Within r²SCAN, an O atom (bonded to 3 Ga; 2.80 Å from the defect) at an O vacancy (charge 0; the missing O was bonded to 3 Ga; nearest metals Ga at 1.5 Å, Ga at 1.7 Å, Ga at 2.2 Å, Ga at 3.3 Å and Ga at 3.5 Å) in amorphous Ga2O3 (remark: such values missed their lab check; a learned potential made the glass) is found to have a NQCC C_Q for ¹⁷O of 5.70 MHz and an asymmetry parameter of the nuclear quadrupole interaction of 0.11.
An O atom (bonded to 3 In; 2.44 Å from the defect) at an O vacancy (charge 0; the missing O was bonded to 3 In; nearest metals In at 1.7 Å, In at 2.0 Å, In at 2.6 Å, Zn at 3.3 Å and In at 3.6 Å) in amorphous indium gallium zinc oxide with an atomic ratio of In:Ga:Zn = 3:1:1 was studied in HSE06 on r²SCAN geometries (remark: such values missed their lab check; a learned potential made the glass), where its NQCC C_Q for ¹⁷O equals 5.36 MHz.
Within LAK on r²SCAN geometries, an O atom (bonded to 1 In and 2 Ga; 3.80 Å from the defect) at an O vacancy holding one H (charge -1; as H on metal; the missing O was bonded to 1 In and 3 Ga; nearest metals Ga at 1.5 Å, Ga at 2.1 Å, Ga at 2.1 Å, In at 2.3 Å and In at 3.5 Å) in a-In-Ga-O (cation ratio In:Ga = 1:5) (remark: such values missed their lab check; a learned potential made the glass; metals trap two of the electrons, and in HSE06 such forms are almost never as stable as charge +1) is found to have a NQCC C_Q for ¹⁷O of 5.57 MHz.
Within r²SCAN, an O atom (bonded to 1 In, 1 Ga and 1 Zn at 1.88 to 2.01 Å) in InGaZnO$_4$ (amorphous, low density, 5.24 g/cm³) (sample 2, generated by quenching, no defect introduced) (remark: such values missed their lab check; a learned potential made the glass) is found to have a NQCC C_Q for ¹⁷O of -4.50 MHz and an asymmetry parameter of the nuclear quadrupole interaction of 0.64.
An O atom (bonded to 1 In and 2 Ga; 3.28 Å from the defect) at interstitial H (charge -1; as H on metal; nearest metals Ga at 1.6 Å, Ga at 2.5 Å, In at 2.7 Å, Ga at 2.9 Å and Ga at 3.4 Å) in amorphous indium gallium zinc oxide with an atomic ratio of In:Ga:Zn = 1:4:1 was studied in r²SCAN (remark: such values missed their lab check; a learned potential made the glass; usually not the lowest form at this charge), where its NQCC C_Q for ¹⁷O equals 5.15 MHz and its asymmetry parameter of the nuclear quadrupole interaction equals 0.44.
Within LAK on r²SCAN geometries, an O atom (bonded to 3 Ga; 1.76 Å from the defect) at interstitial H (charge -1; as a hydroxyl; nearest metals Ga at 2.5 Å, In at 2.6 Å, Ga at 2.7 Å, In at 2.7 Å and In at 3.5 Å) in amorphous In-Ga oxide (In:Ga = 1:2) (remark: such values missed their lab check; a learned potential made the glass; metals trap two of the electrons, and in HSE06 such forms are almost never as stable as charge +1; includes a lasting rearrangement of the glass) is found to have a NQCC C_Q for ¹⁷O of -3.74 MHz.
An O atom (bonded to 2 In and 2 Ga at 1.85 to 2.34 Å) in a-In-Ga-O (cation ratio In:Ga = 1:1) (sample 2, generated by quenching, no defect introduced) was studied in HSE06 on r²SCAN geometries (remark: such values missed their lab check; a learned potential made the glass), where its NQCC C_Q for ¹⁷O equals 4.19 MHz.
An O atom (bonded to 1 In, 2 Ga and 1 Zn; 3.13 Å from the defect) at an O vacancy (charge 0; the missing O was bonded to 1 In, 2 Ga and 1 Zn; nearest metals Ga at 1.6 Å, In at 1.7 Å, Ga at 2.5 Å, Zn at 2.6 Å and In at 3.8 Å) in amorphous indium gallium zinc oxide with an atomic ratio of In:Ga:Zn = 1:2:1 was studied in r²SCAN (remark: such values missed their lab check; a learned potential made the glass), where its NQCC C_Q for ¹⁷O equals 1.97 MHz and its asymmetry parameter of the nuclear quadrupole interaction equals 0.64.
Within LAK on r²SCAN geometries, an O atom (neighbours In at 2.13 Å (which has 5 O), Zn at 2.14 Å (5 O), In at 2.19 Å (6 O), In at 2.41 Å (6 O); 3.87 Å from the defect) at interstitial H (charge -1; as H on metal; nearest metals In at 2.0 Å, In at 2.1 Å, In at 2.3 Å, Zn at 2.8 Å and Ga at 3.4 Å) in amorphous indium gallium zinc oxide with an atomic ratio of In:Ga:Zn = 5:1:3 (remark: such values missed their lab check; a learned potential made the glass; usually not the lowest form at this charge; the sign means little, as η is near 1) is found to have a NQCC C_Q for ¹⁷O of -1.06 MHz and an asymmetry parameter of the nuclear quadrupole interaction of 0.97.
Within LAK on r²SCAN geometries, an O atom (bonded to 1 Ga and 2 Zn; to 1 Ga and 3 Zn without the defect; 2.38 Å from the defect) at an O vacancy (charge 0; the missing O was bonded to 2 Ga and 2 Zn; nearest metals Ga at 1.4 Å, Ga at 1.6 Å, Zn at 2.1 Å, Zn at 2.5 Å and Zn at 3.3 Å) in amorphous indium gallium zinc oxide with an atomic ratio of In:Ga:Zn = 1:3:6 (remark: such values missed their lab check; a learned potential made the glass) is found to have a NQCC C_Q for ¹⁷O of -1.86 MHz.
An O atom (bonded to 1 In and 3 Zn; 2.73 Å from the defect) at interstitial H (charge +1; as a hydroxyl; nearest metals Zn at 2.3 Å, Zn at 2.4 Å, In at 2.4 Å, Zn at 2.4 Å and In at 2.8 Å) in amorphous In-Zn oxide (In:Zn = 1:2) was studied in LAK on r²SCAN geometries (remark: such values missed their lab check; a learned potential made the glass), where its NQCC C_Q for ¹⁷O equals 2.11 MHz.
An O atom (bonded to 2 In and 2 Zn; to 2 In, 1 Ga and 1 Zn without the defect; 2.80 Å from the defect) at an O vacancy holding one H (charge -1; as H on metal; the missing O was bonded to 2 In, 1 Ga and 1 Zn; nearest metals Zn at 1.8 Å, In at 1.8 Å, Zn at 2.5 Å, In at 2.7 Å and In at 3.5 Å) in amorphous indium gallium zinc oxide with an atomic ratio of In:Ga:Zn = 4:1:1 was studied in r²SCAN (remark: such values missed their lab check; a learned potential made the glass; it may ionize in a larger cell; metals trap two of the electrons, and in HSE06 such forms are almost never as stable as charge +1), where its NQCC C_Q for ¹⁷O equals 2.96 MHz and its asymmetry parameter of the nuclear quadrupole interaction equals 0.76.